When trigonal SrPtTeO₆ [P312] (-1.5% equibiaxial strain in (0001)) is calculated with DFT (r2SCAN), the energy relative to the unstrained cell is 5.616 meV/atom and the mean in-plane stress, positive in tension is -4.239 GPa.
We ran r²SCAN+D3(BJ) on Ga4Se3S [P63mc] (-2.4% biaxial strain in the (0001) plane) and found that its energy relative to the unstrained cell is 11.87 meV/atom and its mean in-plane stress, positive in tension is -3.471 GPa.